Simulation summary

Compound; Space group; System; Method; Remark; Result
BiInO4; P21/c; neutral O vacancy; DFT-r2SCAN; -; change in net magnetic moment per vacancy 0.00 Bohr magnetons
HfTi5C3; C2/m; -; DFT-r2SCAN; 81% if the elements aren't told apart; Wulff area fraction of the main facet family 54 %
Sr7Pa4MoF44; P1; -; DFT-r2SCAN; -; atomic volume 16 Å³/atom
TiTa8; I4/mmm; (210) surface; DFT-PBEsol; -; work function Φ 4.1 eV
PrInS2; R-3m; -; a search for surface states (r2SCAN+rVV10); 4f levels left out; "theoretical energy depth to which empty surface states extend into the bandgap 0.00 eV; theoretical band gap narrowing due to occupied surface states 0.00 eV; theoretical combined extension of occupied and unoccupied surface states into the gap 0.00 eV"
Zr6RuO; Pmc21; -; DFT-r2SCAN; -; K_0 120 GPa
ScIrO4; P2/c; -; DFT-r2SCAN; -; "modulus of elasticity in shear 74 GPa; elastic modulus (E) 198 GPa"
In3AsS2; Immm; -; DFT-r2SCAN; -; atomic volume 22 Å³/atom